Calculated properties

Calculations on the (0001) surface of VPd3 (P63/mmc) (8.8 Å film) with DFT-HSE06 (remark: doubtful: it includes the strain energy of another functional's geometry) yield a surface energy of 1.20 J/m².